Calculations on an O atom (bonded to 1 In and 2 Ga; 3.12 Å from the defect) at interstitial H (charge +1; as a hydroxyl; nearest metals Ga at 2.5 Å, Zn at 2.5 Å, In at 3.0 Å, Ga at 3.4 Å and In at 3.4 Å) in amorphous phase of In-Ga-Zn-O with 1:4:1 cation stoichiometry with r2SCAN (remark: such values missed their lab check; a learned potential made the glass) yield a quadrupole coupling C_Q of ¹⁷O of 5.41 MHz and a field-gradient asymmetry η of 0.51.

Calculations on an O atom (bonded to 1 In and 2 Ga at 1.80 to 2.09 Å) in amorphous indium-gallium oxide (1:2 In:Ga) (pristine, quenched model 1) with r2SCAN (remark: such values missed their lab check; a learned potential made the glass) yield a quadrupole coupling C_Q of ¹⁷O of 5.75 MHz and a field-gradient asymmetry η of 0.24.

Calculations on an O atom (bonded to 1 Ga and 2 Zn; 1.82 Å from the defect) at interstitial H (charge -1; as a hydroxyl; nearest metals Ga at 2.3 Å, Ga at 2.3 Å, Zn at 2.4 Å, Zn at 2.5 Å and In at 3.2 Å) in amorphous InGaZnO4 (cooled at 270 K/ps) with LAK on r2SCAN geometries (remark: such values missed their lab check; a learned potential made the glass; metals trap two of the electrons, and in HSE06 such forms are almost never as stable as charge +1; includes a lasting rearrangement of the glass) yield a quadrupole coupling C_Q of ¹⁷O of 4.73 MHz.

With r2SCAN, we obtain for an O atom (neighbours In at 2.08 Å (which has 4 O), In at 2.10 Å (6 O), In at 2.11 Å (5 O), In at 2.23 Å (6 O); 2.82 Å from the defect) at an O vacancy (charge +2; the missing O was bonded to 4 In; nearest metals In at 2.4 Å, In at 2.6 Å, In at 2.6 Å, In at 2.7 Å and Ga at 3.8 Å) in amorphous phase of In-Ga-Zn-O with 3:2:1 cation stoichiometry (remark: such values missed their lab check; a learned potential made the glass) a quadrupole coupling C_Q of ¹⁷O of 2.04 MHz and a field-gradient asymmetry η of 0.69.

With r2SCAN, we obtain for an O atom (neighbours Zn at 2.02 Å (which has 5 O), Zn at 2.13 Å (5 O), In at 2.17 Å (5 O), In at 2.19 Å (5 O); 2.45 Å from the defect) at an O vacancy (charge 0; the missing O was bonded to 2 In and 3 Zn; nearest metals Zn at 2.0 Å, In at 2.0 Å, Zn at 2.1 Å, In at 2.2 Å and Zn at 2.5 Å) in amorphous indium-zinc oxide (1:2 In:Zn) (remark: such values missed their lab check; a learned potential made the glass; it may ionize in a larger cell; the sign means little, as η is near 1) a quadrupole coupling C_Q of ¹⁷O of 1.62 MHz and a field-gradient asymmetry η of 0.95.

Calculations on an O atom (bonded to 2 Ga and 2 Zn; 3.89 Å from the defect) at interstitial H (charge -1; as a hydroxyl; nearest metals Zn at 2.4 Å, Ga at 2.4 Å, Zn at 2.4 Å, Zn at 2.7 Å and Zn at 2.7 Å) in amorphous Ga-Zn oxide (Ga:Zn = 1:2) with LAK on r2SCAN geometries (remark: such values missed their lab check; a learned potential made the glass; metals trap two of the electrons, and in HSE06 such forms are almost never as stable as charge +1) yield a quadrupole coupling C_Q of ¹⁷O of 0.87 MHz.

Calculations on an O atom (bonded to 4 In; 2.60 Å from the defect) at interstitial H (charge -1; as a hydroxyl; nearest metals Ga at 2.3 Å, In at 2.6 Å, In at 2.7 Å, Ga at 2.7 Å and In at 2.9 Å) in amorphous phase of In-Ga-Zn-O with 2:2:1 cation stoichiometry with HSE06 on r2SCAN geometries (remark: such values missed their lab check; a learned potential made the glass; the structure isn't a minimum in HSE06; metals trap two of the electrons, and in HSE06 such forms are almost never as stable as charge +1) yield a quadrupole coupling C_Q of ¹⁷O of 1.71 MHz.

Calculations on an O atom (bonded to 3 Ga; 3.83 Å from the defect) at an O vacancy (charge +2; the missing O was bonded to 3 Ga; nearest metals Ga at 2.6 Å, Ga at 2.8 Å, Ga at 2.8 Å, Ga at 3.0 Å and Ga at 3.2 Å) in amorphous Ga<sub>2</sub>O<sub>3</sub> (a-Ga<sub>2</sub>O<sub>3</sub>) with HSE06 on r2SCAN geometries (remark: such values missed their lab check; a learned potential made the glass) yield a quadrupole coupling C_Q of ¹⁷O of 5.66 MHz.

Calculations on an O atom (bonded to 2 Ga and 1 Zn; 3.43 Å from the defect) at an O vacancy (charge 0; the missing O was bonded to 1 In and 2 Zn; nearest metals In at 1.8 Å, Zn at 1.8 Å, Zn at 2.2 Å, Zn at 2.8 Å and In at 3.4 Å) in amorphous In-Ga-Zn oxide (In:Ga:Zn = 1:1:2) with r2SCAN (remark: such values missed their lab check; a learned potential made the glass) yield a quadrupole coupling C_Q of ¹⁷O of 4.34 MHz and a field-gradient asymmetry η of 0.58.

With LAK on r2SCAN geometries, we obtain for an O atom (bonded to 2 In, 1 Ga and 1 Zn at 1.96 to 2.32 Å) in amorphous In-Ga-Zn oxide (In:Ga:Zn = 4:2:3) (defect-free, quenched sample 5) (remark: such values missed their lab check; a learned potential made the glass) a quadrupole coupling C_Q of ¹⁷O of 2.74 MHz.

With r2SCAN, we obtain for an O atom (neighbours In at 2.08 Å (which has 4 O), In at 2.10 Å (6 O), In at 2.12 Å (6 O); 3.67 Å from the defect) at interstitial H (charge -1; as H on metal; nearest metals In at 1.8 Å, Zn at 1.8 Å, In at 3.0 Å, Zn at 3.1 Å and Zn at 3.2 Å) in amorphous phase of In-Ga-Zn-O with 2:1:2 cation stoichiometry (remark: such values missed their lab check; a learned potential made the glass; usually not the lowest form at this charge) a quadrupole coupling C_Q of ¹⁷O of 4.65 MHz and a field-gradient asymmetry η of 0.46.

Calculations on an O atom (bonded to 3 In and 1 Zn; to 3 In without the defect; 3.72 Å from the defect) at an O vacancy holding one H (charge +1; as H on metal; the missing O was bonded to 1 In, 1 Ga and 2 Zn; nearest metals In at 1.9 Å, Zn at 2.0 Å, Zn at 2.1 Å, Ga at 2.2 Å and Ga at 3.6 Å) in amorphous phase of In-Ga-Zn-O with 2:1:1 cation stoichiometry with r2SCAN (remark: such values missed their lab check; a learned potential made the glass) yield a quadrupole coupling C_Q of ¹⁷O of 4.07 MHz and a field-gradient asymmetry η of 0.47.